{"compound": "Bi3LaMn4O12", "space_group": "Pm", "method": "r2SCAN+U", "average atomic basin volume of lanthanum from Bader analysis [Å^3]": 17.3, "average atomic basin volume of bismuth from Bader analysis [Å^3]": 16.7, "average atomic basin volume of manganese from Bader analysis [Å^3]": 7.8, "average atomic basin volume of oxygen from Bader analysis [Å^3]": 12.2}
{"compound": "Ac2InLiS5", "space_group": "Cmc21", "method": "r²SCAN", "average atomic basin volume of lithium from Bader analysis [Å^3]": 3.9, "average atomic basin volume of indium from Bader analysis [Å^3]": 16.6, "average atomic basin volume of actinium from Bader analysis [Å^3]": 23.8, "average atomic basin volume of sulfur from Bader analysis [Å^3]": 29.1}